Calculated properties

formula & symmetry & case & method & mean atomic volume [Å³/atom] \\
\hline
AlGa$_{5}$N$_{6}$ & Cm, monoclinic & +3% isotropic strain within the (100) plane & GFN1-xTB (tight binding) & 13 \\